First-principles data

molybdenum adatom on Si-terminated Mo3Si(110) bearing 14.8 preadsorbed Si atoms per square nanometre, slab cell with a surface area of 1.35 nm²
functional: rev-vdW-DF2
remark: the layer has a lower arrangement that the search missed
minimum adsorbate–surface Mo–Si distance: 2.40 Å
shortest adsorbate-surface Mo-Mo bond length: 3.15 Å

cubic BP, substitutional rhodium impurity at the boron site (Rh_B)
functional: DFT (r2SCAN)
nearest-neighbour Rh–P distance, charge state -1: 2.16 Å
displacement of Rh from the lattice site in charge state -1: 0.29 Å

Si–Si bond breaking by F⁻ attack on SiF3-SiH(SiH3)2 in water (cluster model for Si), 3 added explicit waters, c(etchant) = 1 mol/L, along the associative path
functional: PBE0-D3(BJ)/SMD//B3LYP-D4
remark: this method missed its lab check; no saddle was found, so a constrained structure stands in for it
G(TS1) − G(separated reactants) for Si–F formation at 25 °C: 35.4 kJ mol⁻¹

ZnSe, substitutional germanium impurity at the zinc site (Ge_Zn), neutral charge state
functional: HSE06 (partly with r²SCAN force constants) + T-matrix and Boltzmann transport
remark: the same calculation in r2SCAN missed its lab check; from a small supercell, whose images affect the defect strongly
lattice thermal conductivity κ_L (300 K, 1e17 defects/cm³): 17.5 W/(m K)
phonon thermal conductivity at 300 K and a defect density of 1 × 10¹⁸ cm⁻³: 17.1 W/(m K)
300 K lattice thermal conductivity at a defect density of 1E19 cm-3: 15.1 W/(m K)
lattice heat conductivity for 1 × 10²⁰ defects per cubic centimetre at 300 K: 9.98 W/(m K)
lattice thermal conductivity (LTC) with 1 × 10^21 defects/cm^3 at T = 300 K: 4.49 W/(m K)

bare Si(111), with adatoms and rest atoms (2×2), one impact of a neutral 50 eV Ar atom, perpendicular incidence, path 1.28 Å from one Si lying 1.3 Å below the top and 1.35 Å from a second Si lying 1.8 Å below the top, slab temperature 0 K, at the time of largest force on the projectile
functional: r²SCAN+rVV10 on r²SCAN geometries
remark: not checked against measurements; one trajectory, not a mean
system potential energy measured from that of the unperturbed target and the free projectile: 14.72 eV

wurtzite ZnS with Ca on 8.33% of the cation sites, stress-free, one quasi-random Zn44Ca4S48 cell
functional: DFT (PBEsol)
remark: not checked against measurements
electromechanical coupling coefficient k_t²: 3.0 %

ordered Mg0.75Cd0.25Te (space group P-43m, no. 215), substitutional ruthenium impurity at the cadmium site (Ru_Cd), alloy with an ordered atomic arrangement
functional: hybrid DFT (HSE06)
remark: spin-orbit coupling matters here, and is left out; less sure for a partly filled d or f shell; the host's gap may be too narrow
(1+/0) donor level above the valence band: 0.59 eV
(1+/0) donor level below the conduction band: 2.16 eV
(0/1-) acceptor level above the valence band: 1.74 eV
(0/1-) acceptor level below the conduction band: 1.02 eV

wurtzite CdS (P63mc) with Br on 2.78% of the S sites (5.5×10²⁰ cm⁻³), periodic array of neutral dopants, at the undoped r2SCAN+rVV10 lattice, no spin-orbit coupling
functional: DFT (r2SCAN)
remark: not checked against measurements
E_F relative to the CB edge (undoped host, rigid bands, equal number of added electrons): 0.946 eV
N(E_F) of the undoped host with rigid bands filled to the same electron concentration: 1.3e+21 per eV per cm³